First-principles data

| Crystal | Symmetry | System | Theory | Formation energy [eV] |
|---|---|---|---|---|
| NbW4MoC6 | P-6m2 | neutral W vacancy (site 2 of 2), 48-atom cell, from the pure elements | PET-MAD-S 1.6 (machine-learned potential) | 5.93 |